DFT results

[PBEsol on HSE06 geometries] HZO (HfZrO₄) (space group Pc), gallium dopant on a hafnium site neighboring a tantalum dopant on a hafnium site, polar orthorhombic phase, Hf and Zr in alternate (001) planes, charge -1, spin 1/2, about C1 symmetry, nucleus: Zr with 7 O at 2.03 to 2.29 Å, 3.44 Å from the atom with the most spin: net unpaired spin inside the atomic Voronoi polyhedron = 0.028 electrons
[r²SCAN on HSE06 geometries] baddeleyite-type hafnium oxide, osmium dopant on a hafnium site, charge -1, spin 1/2, about C1 symmetry, nucleus: Hf with 7 O at 2.05 to 2.23 Å, 3.16 Å from the atom with the most spin: net unpaired spin inside the atomic Voronoi polyhedron = 0.000 electrons
[PBEsol on HSE06 geometries] diamond cubic Si (space group Fd-3m), Se on Si's site next to interstitial O, charge +1, spin 1/2, about Cs symmetry, nucleus: Si with 4 Si at 2.35 to 2.36 Å, 3.7 Å from the atom with the most spin, mean of 2 alike (remark: probably depends on the cell's size): net unpaired spin inside the atomic Voronoi polyhedron = 0.013 electrons
[PBEsol on HSE06 geometries] cubic yttrium oxide, germanium dopant on an yttrium site neighboring a germanium dopant on an yttrium site, charge -1, spin 1/2, on the Y site with 6 O at a mean 2.28 Å and the Y site with 6 O at a mean 2.28 Å, about C1 symmetry, nucleus: Y with 6 O at 2.22 to 2.32 Å, 3.83 Å from the atom with the most spin (remark: this charge is never the stable one): net unpaired spin inside the atomic Voronoi polyhedron = 0.008 electrons
[HSE] baddeleyite (zirconia), fluorine dopant on an oxygen site neighboring a hafnium dopant on a zirconium site, charge 0, spin 1/2, on the O site with 3 Zr at a mean 2.09 Å, about C1 symmetry, nucleus: Zr with 6 O at 2.12 to 2.26 Å and 1 F at 2.23 Å, with the most spin: net unpaired spin inside the atomic Voronoi polyhedron = 0.404 electrons, l = 0 projected spin population in the atom's PAW sphere = 0.031 electrons, p-orbital spin population in the atom's PAW sphere = -0.001 electrons, Nd↑ − Nd↓ in the atom's PAW sphere = 0.307 electrons, f component of the site's PAW-sphere spin magnetisation = 0.001 electrons
[HSE] α-alumina, iridium dopant on an aluminum site, charge -2, spin 1, about C3 symmetry, nucleus: Ir with 6 O at 2.13 to 2.32 Å, part of the defect and with the most spin (remark: this charge is never the stable one): net unpaired spin inside the atomic Voronoi polyhedron = 1.542 electrons, l = 0 projected spin population in the atom's PAW sphere = 0.032 electrons, p-orbital spin population in the atom's PAW sphere = 0.012 electrons, Nd↑ − Nd↓ in the atom's PAW sphere = 1.538 electrons, f component of the site's PAW-sphere spin magnetisation = 0.001 electrons
[DD-PBE0 on HSE06 geometries] wurtzite GaN (space group P63mc), W on Ga's site, charge +1, spin 1, about C3v symmetry, nucleus: W with 4 N at 1.98 to 2.03 Å, part of the defect and with the most spin: net unpaired spin inside the atomic Voronoi polyhedron = 1.431 electrons
[DD-PBE0 on HSE06 geometries] diamond-cubic Ge (space group Fd-3m), Co on Ge's site, at the measured lattice, charge -2, spin 3/2, about Td symmetry, nucleus: Co with 4 Ge at 2.35 to 2.36 Å, part of the defect and with the most spin: net unpaired spin inside the atomic Voronoi polyhedron = 1.997 electrons